At the SevenNet-0 (machine-learned potential) level, tetragonal BaSrCa2Sb2O (space group I4mm, #107) shows a bulk modulus B of 36 GPa.
At the MACE-MPA-0+D3(BJ) (machine-learned potential) level, cubic Ba2GaTaO6 (space group Fm-3m, #225) shows a bulk modulus B of 155 GPa.
According to r²SCAN, tetragonal Mn3PtC (space group P-4m2, #115) has a bulk modulus B of 145 GPa.
At the PET-OMat-S (machine-learned potential) level, orthorhombic In5P3S3 (space group Pmm2, #25) shows a bulk modulus B of 35 GPa.
According to PBEsol, orthorhombic Sr2NiCu (space group Amm2, #38) has a bulk modulus B of 31 GPa.
According to BEEF-vdW, orthorhombic CsKPt3Se4 (space group Fmm2, #42) has a bulk modulus B of 16 GPa.
According to PET-MAD-S 1.6 (machine-learned potential), monoclinic GaAl2NP2 (space group Cm, #8) has a bulk modulus B of 107 GPa.
At the PET-OMat-S (machine-learned potential) level, CoPd2Si6 (space group P-3m1) (remark: doubtful: it relaxed to a cell whose proportions differ from the given one's by over 8%) shows a bulk modulus B of 134 GPa.
At the PET-OMAD-S (machine-learned potential) level, tetragonal Ta2Ti5 (space group I4/mmm, #139) shows a bulk modulus B of 112 GPa.
According to PET-OMAD-S (machine-learned potential), Ag2LiRhH6 (space group Fm-3m) has a bulk modulus B of 81 GPa.
According to MACE-MPA-0 (machine-learned potential), tetragonal NiAg8 (space group I4/mmm, #139) has a bulk modulus B of 88 GPa.
At the vdW-DF3-opt2 level, rhombohedral Pb2TeBr2 (space group R-3m, #166) shows a bulk modulus B of 22 GPa.
At the MACE-MPA-0 (machine-learned potential) level, orthorhombic V4NiGa (space group Cmmm, #65) (remark: doubtful: the cell is unstable against strain in DFT) shows a bulk modulus B of 148 GPa.
At the MACE-MPA-0 (machine-learned potential) level, cubic Nb2CrFe (space group Fm-3m, #225) shows a bulk modulus B of 212 GPa.
At the rVV10 level, trigonal ZrWSeTe3 (space group P3m1, #156) shows a bulk modulus B of 37 GPa.
According to PBEsol, orthorhombic MgSiAsP (space group I212121, #24) has a bulk modulus B of 68 GPa.
At the N12 level, Mg2CdZnO4 (space group R-3m) shows a bulk modulus B of 163 GPa.
According to PBEsol, tetragonal GdZn2Al2 (space group I4/mmm, #139) has a bulk modulus B of 86 GPa.
According to PET-MAD-S 1.6 (machine-learned potential), CsRbK2OI2 (space group I4mm) has a bulk modulus B of 13 GPa.
According to PBEsol, orthorhombic ScIn2AlN4 (space group Cmmm, #65) has a bulk modulus B of 203 GPa.
At the GFN1-xTB (tight binding) level, GaAl2BAs4 (space group R3m) shows a bulk modulus B of 80 GPa.
According to PBEsol, monoclinic W10AgAu (space group C2/m, #12) has a bulk modulus B of 286 GPa.
At the PET-OMAD-S (machine-learned potential) level, orthorhombic Cd2ZnS2Te (space group Imm2, #44) shows a bulk modulus B of 56 GPa.
At the PBEsol level, orthorhombic Mo4RhPt3 (space group Amm2, #38) shows a bulk modulus B of 305 GPa.